Computed values

Within r²SCAN, Zr migration by the vacancy mechanism in Ni2Al3 (space group P-3m1) (on Al's site, paired with a vacancy of Al) (remark: not checked against measurements; the host rearranges differently round the pair and the lone vacancy; in the lowest pair an atom of Ni has filled the Al vacancy and left its own site empty) is found to have an Eb(solute–vacancy), with Eb > 0 for attraction of 0.97 eV. Within HISS + transition-state theory with r2SCAN prefactors, interstitial H in amorphous In-W oxide (In:W = 5:1) (mean over samples) (remark: a learned potential made the glass; the activation energy is too high, to judge by measurements on In-Ga-Zn oxides) is found to have an Ea from an Arrhenius fit of the defect diffusivity over 100–400 °C, charge state +1 of 1.41 eV. A substrate-free layer, 1.16 nm thick, parallel to the (101) plane of Al₃Hf (space group I4/mmm, #139) (D0₂₂ structure, 13 atomic layers, Al-terminated on both faces with the cut 0.90 Å above the next Al layer) was studied in RPBE on rescaled r2SCAN geometries (remark: this method missed its lab check on elements' work functions; partly reconstructed from the ideal cut), where its workfunction ϕ equals 4.08 eV. Within r2SCAN+rVV10, the band of the symmetric C-H stretch of CH3 bonded to N (5 modes per cell) at the reacting site after the step Zr-O-H* + Hf(NMe2)4 → Zr-O-Hf(NMe2)3* + HNMe2 (earlier: ZrCl4 binds at O-H and loses Cl as HCl, then H2O replaces the grafted group's Cl with OH, releasing HCl (three times)) on hydroxylated (101) face of α-cristobalite SiO₂ with 4.9 OH nm⁻² present as single silanols (cell area 1.6 nm²) (remark: such values missed their lab check in r2SCAN+rVV10; the product may have lower forms) is found to have a lower end of the band's harmonic frequency range of 2928 1/cm and a harmonic wavenumber of the highest mode in the band of 2943 1/cm. Interstitial Ta in alpha-Al2O3 (space group R-3c) (net spin 2 μB at charge +1 and 1 μB at charge 0) was studied in r²SCAN (remark: such barriers missed their lab check, and real ones can be far lower), where its classical electron capture barrier at charge +1 from the configuration coordinate diagram equals 0.06 eV and its activation barrier for capture of an electron at charge +1, Marcus model equals 0.04 eV. Within HSE06 on r2SCAN geometries, Cu-doped CdTe (F-43m, 9.0×10²⁰ cm⁻³, 6.25% of Cd sites substituted) (regular array of uncharged dopant atoms, r2SCAN+rVV10-optimized cell of the undoped host, spin-orbit effects omitted) (remark: not checked against measurements) is found to have a number of valence-band holes per acceptor of 1 and a theoretical host Eg without dopants of 1.545 eV. Within HSE06 on r2SCAN geometries, an O atom (bonded to 2 In and 2 Ga at 1.86 to 2.60 Å) in amorphous In-Ga-O with In:Ga = 1:1 (defect-free, melt-quenched sample 5) (remark: such values missed their lab check; a learned potential made the glass) is found to have a ¹⁷O quadrupolar coupling constant C_Q of -3.71 MHz. RhCl(PF₃)₂(a) → RhCl(PF₃)(a) + PF₃(a) on the rhodium (211) surface was studied in harmonic transition-state theory on rev-vdW-DF2 (remark: this method missed its lab check on barriers; a bond is so stretched that an adsorbate may be little more than its pieces; it probably has a faster way to split; no saddle, as the path falls straight to the products), where its log10 of the rate constant of the forward reaction in s⁻¹ at 200 °C equals 10.6, its log10 of the rate constant of the forward reaction in s⁻¹ at 300 °C equals 10.9 and its log10 of the rate constant of the forward reaction in s⁻¹ at 400 °C equals 11.2. Within LAK on r2SCAN geometries, an H that isn't a hydroxyl's at an O vacancy holding one H (charge 0; with one electron trapped on metals) in amorphous In-Ga-O with In:Ga = 3:1 (remark: not checked against measurements; a learned potential made the glass; such forms are almost never the stable ones; some sites may ionize in a larger cell) is found to have a ¹H hyperfine Fermi contact term (6-site average) of 28 MHz, a lowest ¹H A_iso among 6 sites of 2.0 MHz, an isotropic ¹H HFCC (max. of 6 sites) of 85 MHz and a 1σ spread in A_iso(¹H) across 6 sites of 30 MHz. freestanding monolayer h-BN with Ag substituted at the N site was studied in rev-vdW-DF2 (remark: the electrons may not be bound; the conduction band edge is a weakly bound state; such values missed their lab check), where its (0/−) charge transition level below the CBM equals 0.08 eV. Within r2SCAN+rVV10, CoCp2 adsorbed on bare θ-TaN(0001), ending in Ta (associative (non-dissociative) adsorption at 1.12 nm⁻²) (remark: partly dissociated, with a bond stretched by over 18%; the surface is metastable, as it has a lower form) is found to have an E_def,surf of 0.14 eV, an adsorbate deformation energy of 12.92 eV, an interaction energy (E_int) of the distorted fragments, adsorbate and surface of -20.56 eV and an adsorption energy contribution from nonlocal vdW correlation of -1.29 eV. Within PW6B95-D3(BJ)//ωB97X-D3(BJ), the gas-phase insertion SiCl(CH3)3 + SiF2 → CH3SiCl(CH3)SiF2CH3 is found to have an enthalpy of reaction at 298 K of -126.9 kJ mol⁻¹. Hf-site Cr (Cr_Hf) in HfB₂ (hafnium diboride) (space group P6/mmm, #191) was studied in r²SCAN (remark: not checked against measurements; may not be converged with the cell's size), where its defect formation energy of dissolved Cr, chemical potentials fixed by bulk Cr and bulk Hf equals 3.23 eV. Within transition-state theory on r2SCAN+rVV10, the reaction O-Ta(NtBu)(NEt2)2* + H2O → O-Ta(NtBu)(NEt2)(OH)* + HNEt2 (co-reactant's ligand exchange; following O-H* + Ta(NtBu)(NEt2)3 → O-Ta(NtBu)(NEt2)2* + HNEt2; the grafted Ta is bonded to one O and one OH of the surface) on hydroxylated hexagonal La₂O₃(0001) surface with 10.0 OH/nm² (1.20 nm² surface cell) (remark: this method missed its lab check on barriers; the barrier may be largely the molecule's release from another site; the products lie above the transition state) is found to have a base-10 logarithm of the rate constant (s⁻¹) at 100 °C, with the adsorbed state as the initial state of 11.0, a base-10 logarithm of the rate constant (s⁻¹) at 200 °C, with the adsorbed state as the initial state of 11.4, a base-10 logarithm of the rate constant (s⁻¹) at 300 °C, with the adsorbed state as the initial state of 11.7 and a base-10 logarithm of the rate constant (s⁻¹) at 400 °C, with the adsorbed state as the initial state of 11.9. Hf-site K (K_Hf) in HfZrO₄ (HZO) (space group P-1, #2) (alloy with an ordered atomic arrangement) was studied in HSE06 (remark: a further charge may be stable), where its most positive thermodynamically stable charge state equals 1 e and its lowest stable defect charge state equals -3 e. A Ga atom (neighbours O at 1.77, 1.85, 1.89 and 1.94 Å; nearest metal Ga at 2.79 Å; 2.57 Å from the defect) at an O vacancy (charge +2; the missing O was bonded to 3 Ga; nearest metals Ga at 1.6 Å, Ga at 2.2 Å, Ga at 2.6 Å, Ga at 3.3 Å and Ga at 3.4 Å) in amorphous Ga-Zn oxide (Ga:Zn = 5:1) was studied in HSE06 ΔSCF on r2SCAN geometries (remark: not checked against measurements; a learned potential made the glass; includes a lasting rearrangement of the glass; without the cell's charged background, about 0.2 eV higher per unit of positive charge), where its Ga 2p XPS binding energy shift vs. the mean over Ga atoms in the defect-free film equals 0.37 eV. Within r²SCAN, a pair made of an As-on-B antisite and B-site Be (As_B–Be_B) in cubic boron arsenide (space group F-43m, #216) (charge state -1) (remark: such values missed their lab check; one k-point can split like atoms by about 0.3 eV) is found to have an As 3d initial-state CLS (binding-energy scale, perfect-crystal reference) of one atom at a distance of 1.4 Å from the defect centre of -0.51 eV, an As 3d initial-state CLS (binding-energy scale, perfect-crystal reference) of one atom at a distance of 1.8 Å from the defect centre of -0.21 eV, an initial-state As 3d core-level binding-energy shift relative to the perfect crystal, averaged over 2 atoms 2.7 Å from the defect center of -0.96 eV, an initial-state As 3d core-level binding-energy shift relative to the perfect crystal, averaged over 2 atoms 2.9 Å from the defect center of -0.23 eV, an As 3d initial-state CLS (binding-energy scale, perfect-crystal reference) of one atom at a distance of 3.7 Å from the defect centre of -0.95 eV and an As 3d initial-state CLS (binding-energy scale, perfect-crystal reference) of one atom at a distance of 4.0 Å from the defect centre of -0.28 eV. the saddle point for the gas-phase TaH(CH₃)₂Cl₂ + AlH₃ → TaH₂(CH₃)Cl₂ + AlH₂(CH₃) ligand-exchange reaction (singlet channel, step 2 out of 2) was studied in ωB97X-D3(BJ), where its d(Ta–C) for the bond broken by the reaction equals 2.53 Å, its Ta-C MBO (bond broken on reaction) equals 0.42, its d(Al–H) for the bond broken by the reaction equals 1.71 Å, its Al-H MBO (bond broken on reaction) equals 0.36, its d(Ta–H) for the bond formed by the reaction equals 1.89 Å and its Mayer bond index of the Ta-H bond that the reaction creates equals 0.55. Within HSE06, interstitial Mn (Mnᵢ) in luzonite Ga₃AlAs₄ (space group P-43m, #215) (alloy with an ordered atomic arrangement) (remark: a lower state may be missing; this method missed its lab check on levels) is found to have a zero-phonon energy for hole capture at a centre of charge +1 of 1.25 eV, a Franck–Condon relaxation energy on hole trapping by the +1 charge state of 0.57 eV, a PL peak position for radiative hole capture by the +1 charge state of 0.67 eV and a 300 K emission peak width (FWHM) for capture of a VBM hole by the +1 charge state of 0.42 eV. Within r2SCAN+rVV10, reconstructed hydroxylated tetragonal SrTiO₃(001) with SrO termination, μ2-OH bridging two Sr plus lattice OH, after adsorption of 6.6 HCl/nm² (1.21 nm² surface cell) (remark: a rebuilt layer, which a real surface needn't reach; from a provisional projection) is found to have an ICOHP(Cl-Sr), mean for added Cl bonded to 1 Sr of -1.41 eV and a mean Cl-Sr bond order (ICOBI) for added Cl bonded to 1 Sr of 0.20. Interstitial Fe in ZrN (space group Fm-3m) was studied in PBEsol on r2SCAN geometries (remark: not checked against measurements), where its Fe defect formation energy (reference: elemental bulk Fe) equals 6.28 eV. An O atom (bonded to 3 In; 3.35 Å from the defect) at interstitial H (charge -1; as H on metal; nearest metals In at 1.8 Å, In at 2.0 Å, In at 3.1 Å, In at 3.2 Å and In at 3.2 Å) in amorphous In2O3 was studied in r²SCAN (remark: not checked against measurements; a learned potential made the glass; usually not the lowest form at this charge; without the cell's charged background, about 0.2 eV higher per unit of positive charge; with the core hole its sign may differ), where its initial-state O 1s core-level shift (CLS) from the mean O binding energy in the defect-free film equals -0.47 eV and its defect-induced initial-state shift in the O 1s binding energy of the same atom equals -0.07 eV. Interstitial Ru (Ruᵢ) in sphalerite-type cadmium telluride was studied in r2SCAN+rVV10 with HSE06 band edges (remark: a lower state may be missing; spin-orbit coupling matters here, and is left out; less sure for a partly filled d or f shell), where its (2+/+) charge transition level above the VBM equals 0.31 eV, its (2+/+) charge transition level below the CBM equals 1.27 eV, its (+/0) charge transition level above the VBM equals 1.11 eV and its (+/0) charge transition level below the CBM equals 0.46 eV. the formation of C₂H₆* and Al* from Al(C₂H₅)* and H* on the Al-terminated NiAl (100) facet was studied in harmonic transition-state theory on optB88-vdW//rev-vdW-DF2 (remark: the same calculation in rev-vdW-DF2 missed its lab check on barriers), where its log10 of the forward rate coefficient in s⁻¹ per surface site at 200 °C, for unit coverages of the reactants equals -7.2, its log10 of the forward rate coefficient in s⁻¹ per surface site at 300 °C, for unit coverages of the reactants equals -3.7, its log10 of the forward rate coefficient in s⁻¹ per surface site at 400 °C, for unit coverages of the reactants equals -1.2 and its log10 of the backward rate constant in site⁻¹ s⁻¹ at 300 °C and unit coverages equals -0.5. Within r²SCAN, an O vacancy near the interface of SiO₂ on Si₀.₇₅Ge₀.₂₅(001) at the in-plane lattice constant of Si (5.7 Å into the amorphous SiO2 from interface 1, total charge 0, reaction: Si-Si + HCl → Si-Cl + H-Si) (remark: one path at one site in one model; an end point may not be fully relaxed; may include a change elsewhere in the stack; more than one step, with one saddle converged; not checked against measurements) is found to have a relative energy of the transition state (zero: separated neutral site and HCl gas molecule) of 1.36 eV. the reaction Si₃H₈* → SiH₃SiH₂* + SiH₃* on Si-terminated tetragonal WSi₂(112) precovered with 14.5 Si per nm² (surface cell area 1.24 nm²) was studied in RPBE//rev-vdW-DF2 (remark: not checked against measurements; the surface itself rearranges; the layer rearranges into a lower form than its reference; an adsorbed state may be short-lived; the search may have missed a lower arrangement of the layer), where its ΔE of reaction with adsorbates at infinite separation equals -1.31 eV. Within DD-PBE0 on r2SCAN geometries, an Co atom dissolved interstitially in amorphous MgSiO₃ (net charge +2, Fermi energy at midgap, cell average over ground-state sites) (remark: not checked against measurements; a learned potential made the glass; the glass settled further in some cells) is found to have a solution energy relative to an isolated Co atom of -3.67 eV. Within B3LYP-D4/C-PCM, the first transition state in the aqueous cleavage of the Si-N bond of SiF3-N(SiH3)2 (a cluster model of silicon nitride) by HF (1 further explicit water, etchant at 1 mol/L, associative path; at this point: Si-F forms and H transfer) is found to have a silicon–nitrogen separation along the bond to the leaving group of 1.694 Å, an imaginary frequency (absolute value) of 198 1/cm, an interatomic distance r(Si-F) for the developing bond of 2.185 Å and a ∠(incoming group···central atom–leaving group) of 85 degrees. the product complex of the gas-phase ligand exchange Sc(N(CH3)2)3 + SiH2Cl2 → Sc(N(CH3)2)2Cl + SiH2ClN(CH3)2 (S = 0) was studied in ωB97X-D3(BJ), where its d(Si–N) for the bond formed by the reaction equals 1.83 Å and its Mayer bond index of the Si-N bond that the reaction creates equals 0.80. Within r2SCAN+rVV10, an N atom (in C2H6N; bonded to 2 C, and to Sn of the surface) of reacted HfCp(NMe2)3 (split into C9H17HfN2 (on O) and C2H6N (on Sn)) on bare (110) surface of rutile SnO₂ (adsorbed at a surface density of 0.78 × 10¹⁴ per cm²) (remark: other products may be lower) is found to have a N–C bond length of 1.46 Å, an interatomic distance of the N-Sn bond (adsorbate to substrate) of 2.10 Å and a vertical position with respect to the top non-H surface atom prior to adsorption of 0.8 Å. The band of the skeletal bend at CH bonded to two C, Ir and Pt (mixed with the skeletal bend at CH bonded to two C and Pt; the lower in wavenumber of 2 such; one mode per cell) at the reacting site after the step Pt(MeCp)Me3 → C9H15Pt* + H* (Pt(MeCp)Me3 dissociates at a C-H bond of the ring's methyl) on bare Ir(111) (1.0 nm² cell) was studied in r2SCAN+rVV10 (remark: not checked against measurements; the product may have lower forms), where its infrared intensity I⊥ (per cell, field perpendicular to the surface plane) equals 0.1 km/mol. The ligand transfer F* + NbCl5 → Cl* + NbFCl4, which hands Cl to a top In atom (originally bonded to 6 F) on InF₃(01-12) facet (1.17 nm² surface cell) was studied in r2SCAN+rVV10 (remark: not checked against measurements), where its reactant adsorption energy before reaction (negative means binding) equals -1.63 eV and its reaction energy at infinite separation of both reactants and products equals -0.56 eV.